According to HISS, an O vacancy near the interface of a nitrogen-treated SiO2 layer on Si(001) (z = 2.7 Å into a-SiO2 (z = 0 at interface 1), bonding neighbors: 2 Si) (remark: one site in one model; one charge is only metastable; the same calculation in HSE06 missed its lab check) has a transition level above valence band of Si (+2/+1) of -1.09 eV, a transition level above valence band of Si (+2/0) of -1.30 eV and a transition level above valence band of Si (+1/0) of -1.50 eV.
According to TASK, an O vacancy with added 2 H near the interface of La-doped HfO2/SiO2 on Si(001) (0.2 Å into the amorphous HfO2 from interface 2, the first interface of SiO2 with HfO2) (remark: one site in one model; one charge is only metastable; the passivant doesn't stay bonded at the defect; its depth differs with its charge; the same calculation in HSE06 missed its lab check) has a transition level above valence band of Si (+4/+3) of 1.37 eV, a transition level above valence band of Si (+4/+2) of -0.26 eV and a transition level above valence band of Si (+3/+2) of -1.89 eV.